Calculations on FeGaTe2 (C2/m) with r2SCAN+rVV10 yield a ρ_calc of 5.66 g/cc, a ΔE vs. competing phases of 30 meV per atom and a cohesion energy of 3.48 eV/atom. With r2SCAN, averaged at 300 K, we obtain for thallium chloride (Fm-3m) a direction-averaged hole mass of 0.512 m_e. In experiments on TlCl (Pm-3m), the hole mass is 0.58 m_e (along [100], polaron mass, X point, parallel to 100, cyclotron resonance). Calculations on GeCN2 (P2/c) with an independent-particle absorption spectrum (r2SCAN, shifted to HSE06's gap) yield an optical birefringence at 589 nm of 0.962, a n(589 nm) of 2.22 and a calculated offset of the absorption edge above Eg of 0.36 eV. Calculations on KPd2Te3 (R-3m) with DFT-HSE06 yield a calculated minimum vertical gap between the valence and conduction bands of 0.42 eV. With r2SCAN+rVV10, from the Fermi surface, we obtain for β1-PdZn a mean plasma frequency of 7.47 eV. With Boltzmann equation in PET-MAD (on a structure that the potential relaxed and DFT didn't), we obtain for MgZn2N2 (P-3m1) (temperature: 300, grain: 50) a thermal-conductivity-weighted median phonon mean free path at room temperature from the BTE with a machine-learning interatomic potential of 12.8 nm and an average lattice thermal conductivity at room temperature for a grain size of 50 nm (BTE, machine-learning potential) of 4.5 W/m-K. Calculations on RbIn4BrCl4 (P4) with r2SCAN+rVV10 yield a cell volume per atom of 28.9 A^3/atom. With DFT-r2SCAN, we obtain for NiAs-type TiAs (P63/mmc) a ρ_calc of 5.78 g/cc, a ΔE vs. competing phases of 7 meV per atom, a cohesion energy of 4.83 eV/atom and a Fermi-level density of states of 0.80 per eV per atom. Calculations on sodium tin bromide (P31c) with r2SCAN+rVV10 yield a cell volume per atom of 31.7 A^3/atom. Calculations on NbSeI (F-43m) with DFT-r2SCAN yield a maximum eigenvalue of the hole effective-mass tensor of 13.25 m_e, an energy separation to the next band at the valence band maximum of 0.21 eV, a minimum energy separation to the next conduction band for states near the CBM of 0.18 eV and a minimum splitting between the top two valence bands near the VBM of 0.00 eV. With r2SCAN+rVV10, we obtain for K2InSb2 (Cmcm) a magnetic moment per atom of 0.00 μ_B/atom. With DFT-PBEsol, we obtain for ScAgHg2 (Fm-3m) a formation energy of -0.37 eV/atom. Calculations on LiHgB3O6 (P-1) with DFT-HSE06 yield a static εr of 4.4. With DFT-r2SCAN, we obtain for Hf2BTe (P6_3/mmc) an integrated solar absorptance A_sol of an optically flat surface of 55 %, a Q_LSP (−ε′/ε″) at 633 nm of 0.00, a R(633 nm) of 48 % and a luminous transmittance in daylight (10 nm film) of 41 %. With DFT-r2SCAN, we obtain for hexagonal MnCoGe a cell volume per atom of 12.7 A^3/atom. With DFT-PBEsol, we obtain for Ba3PdN (Cmcm) a cell volume per atom of 28.9 A^3/atom.